First-principles data

r2SCAN meta-GGA run on α-Y finished: interband ε2 (3 eV) = 11, interband ε2 (5 eV) = 4.1
r2SCAN meta-GGA run on tetragonal Ca5Zn4Ga (P4/mmm) (remark: metallic, and in good metals electrons carry most of the heat) finished: bulk over shear modulus = 1.53, longitudinal sound speed = 4.41 km/s, transverse sound speed = 2.61 km/s, mean sound speed = 2.89 km/s, Debye temperature = 297 K, minimum lattice thermal conductivity = 0.64 W/(m K)